DFT results

SnSi5 (I-4m2, #119), uniaxially strained by -1.5% along [001] by DFT-PBEsol → V/N 22.0 Å^3/atom
FePd (iron palladium) (I41/amd, #141), -0.5% isotropic strain within the (001) plane by DFT (LDA) → V/N 12.7 Å^3/atom
Sr2Se3 (I41md, #109), at 1 GPa by PET-OMat-S (machine-learned potential) → V/N 28.1 Å^3/atom
GeSiC (Imm2, #44), uniaxially strained by -1.5% along [100] by r2SCAN+rVV10 → V/N 14.0 Å^3/atom
Mg4Mn4SnSi2Ge (I4mm, #107) by DFT (LDA) → V/N 15.6 Å^3/atom
BaSrHgP2 (Cmc21) by r2SCAN0+SOC → V/N 28.2 Å^3/atom
La2CoSn (R3m), +0.8% biaxial strain in the (11-20) plane by DFT-PBEsol → V/N 24.1 Å^3/atom
Pt2Ge2TeS (P21, #4), at 20 GPa by PBE0-1/3+SOC → V/N 16.7 Å^3/atom
In2AlGaTe4 (I-42m, #121) by HISS → V/N 30.7 Å^3/atom
ordered Sn0.5Ge0.5C (Cmmm, #65) by DFT-r2SCAN → V/N 14.6 Å^3/atom
ScZrGa (I4mm) by AM05 → V/N 19.9 Å^3/atom
NbMoVCrC2 (P4mm, #99) by vdW-DF3-opt1 → V/N 11.4 Å^3/atom
TaCoGe (P4/nmm, #129), uniaxially strained by +1.5% along [001] by DFT-HSE06 → V/N 13.9 Å^3/atom
BeSnP2 (I-42d, #122) by PET-OMAD-S (machine-learned potential) → V/N 19.5 Å^3/atom
LiTeF6 (Fm-3m, #225) by r2SCAN+D3(BJ) → V/N 15.4 Å^3/atom
Hf3Si4C7 (R3m, #160) by DFT-PBEsol → V/N 12.5 Å^3/atom
FrRuCl2F4 (P-1, #2) by DFT-r2SCAN (remark: not the ground state) → V/N 22.5 Å^3/atom
Ta2WRh (Fm-3m, #225) by DFT-HSE06 → V/N 16.2 Å^3/atom
Ti2V2CN (Imm2) by r2SCAN+SOC → V/N 12.0 Å^3/atom
BaCa2Al (P4/mmm, #123) by DFT-HSE06 → V/N 38.7 Å^3/atom
WCoPt (Imm2), -2% uniaxial strain along [010] by DFT-r2SCAN → V/N 13.6 Å^3/atom
CsNbCl6 (cesium hexachloroniobate(V)) (R-3, #148), at 2 GPa by DFT-PBEsol (remark: doubtful: two programs disagree under PBEsol) → V/N 25.2 Å^3/atom
Li2CdSnBr6 (R3, #146), +1.5% isotropic strain within the (10-10) plane by rev-vdW-DF2 → V/N 28.2 Å^3/atom
Ga4BSb5 (Imm2, #44) by BLYP → V/N 29.7 Å^3/atom